Simulation summary

Crystal & Functional & Result \\
\hline
interstitial Sn in the amorphous film of an a-Mo0.33Si0.67/Si contact (site 1, coordinated by 7 Si, sample 3) & HSE06+SOC & energy change on segregation from the bulk 0.15 eV; change in electron barrier height (ΔΦ_B,n) -0.118 eV \\
B substituting for Si in plane 5 (site 2, 4 Si neighbors) at the a-Ti0.50Si0.50/Si interface, sample 5 & HSE06+SOC & energy change on segregation from the bulk -0.73 eV; change in electron barrier height (ΔΦ_B,n) 0.965 eV \\
B for Ge in the film (site 3, with 4 Ti and 3 Si as neighbours) at a contact of amorphous Ti0.50(Si,Ge)0.50 on Si0.5Ge0.5, wide sample 3 & r2SCAN (our DFT code, unrelaxed, k points: 3) & energy change on segregation from the bulk -0.97 eV; change in electron barrier height (ΔΦ_B,n) 0.021 eV \\
substitutional As on Si site 2 (2 Ge and 2 Si neighbors) in layer 3 of the a-Ti0.50(Si,Ge)0.50/Si0.5Ge0.5 interface (sample 12) & r2SCAN (VASP, relaxed) & energy change on segregation from the bulk -0.65 eV; change in electron barrier height (ΔΦ_B,n) -0.830 eV; extra volume due to the impurity atom 3.01 Å3 \\
P in a void of the film (site 3, with 3 Ti, 1 Ge and 3 Si as neighbours) at a contact of amorphous Ti0.50(Si,Ge)0.50 on Si0.5Ge0.5, sample 10 & HSE06+SOC & energy change on segregation from the bulk -0.88 eV; change in electron barrier height (ΔΦ_B,n) -0.07 eV \\
Ga_Ge at the a-Ti0.50(Si,Ge)0.50/Si0.5Ge0.5 contact (plane 3, site 3, 2 Ge + 2 Si neighbours, sample 10) & r2SCAN (VASP, unrelaxed) & energy change on segregation from the bulk -0.35 eV; change in electron barrier height (ΔΦ_B,n) 0.400 eV \\
P substituting for Si in plane 2 (site 1, 4 Si neighbors) at the a-Ti0.33Si0.67/Si interface, sample 3 & HSE06+SOC & energy change on segregation from the bulk -0.79 eV; change in electron barrier height (ΔΦ_B,n) -0.544 eV \\
Se for Si in the film (site 6, with 7 Ti and 2 Si as neighbours) at a contact of amorphous Ti0.50Si0.50 on Si, wide sample 3 & r2SCAN (VASP, relaxed, k points: 3) & energy change on segregation from the bulk -1.18 eV; change in electron barrier height (ΔΦ_B,n) 0.028 eV; extra volume due to the impurity atom 8.47 Å3 \\